Simulation summary

Within PBEsol, the band of the bend of CH bonded to two C and Hf (mixed with the Si-O stretch of OH bonded to Si; the 4th highest in wavenumber of 5 such; 5 modes per cell) at the reacting site after the step O-Hf(C5H5)2Cl* + H2O → O-Hf(C5H5)2(OH)* + HCl (earlier: HfCp2Cl2 binds at O-H and loses Cl as HCl) on α-cristobalite SiO2(101) with 4.9 single silanols per nm² (1.6 nm² cell) (remark: such values missed their lab check in r2SCAN+rVV10; another conformer than in r2SCAN+rVV10; the product may have lower forms) is found to have an intensity-weighted average harmonic wavenumber of 922 1/cm.